Simulation summary

Y3NiAl2 (Pnma) by r2SCAN → magnetic moment per atom 0.10 μ_B/atom